{"formula": "tantalum(IV) carbide", "sg": "No. 225", "case": "free-standing 0.47 nm thick (110) film, 3 atomic layers", "xc": "PBEsol on rescaled r²SCAN geometries", "largest atomic moment, m_max [Bohr magnetons]": 0.14, "minimum atomic magnetic moment m_min (negative when opposite to the largest moment) [Bohr magnetons]": -0.01, "sum of local magnetic moments per 6-atom cell [Bohr magnetons]": 0.27}
{"formula": "Ni", "sg": "Fm-3m", "case": "free-standing 0.48 nm diameter [100] nanowire, 6 atoms per repeat", "xc": "GGA-PBEsol", "largest atomic moment, m_max [Bohr magnetons]": 0.80, "minimum atomic magnetic moment m_min (negative when opposite to the largest moment) [Bohr magnetons]": 0.78, "sum of local magnetic moments per 6-atom cell [Bohr magnetons]": 4.76}
{"formula": "TaN", "sg": "Fm-3m", "case": "free-standing 1.09 nm thick (110) film, 7 atomic layers", "xc": "RPBE on rescaled r²SCAN geometries", "largest atomic moment, m_max [Bohr magnetons]": 0.27, "minimum atomic magnetic moment m_min (negative when opposite to the largest moment) [Bohr magnetons]": 0.00, "sum of local magnetic moments per 14-atom cell [Bohr magnetons]": 0.62}
{"formula": "osmium monosilicide", "sg": "No. 221", "case": "free-standing 0.56 nm diameter [111] nanowire, 10 atoms per repeat, as Os5Si5", "xc": "RPBE on rescaled r²SCAN geometries", "remark": "partly reconstructed from the ideal cut; its moments gain little, and may vanish with more k-points", "largest atomic moment, m_max [Bohr magnetons]": 0.64, "minimum atomic magnetic moment m_min (negative when opposite to the largest moment) [Bohr magnetons]": -0.01, "sum of local magnetic moments per 10-atom cell [Bohr magnetons]": 1.66}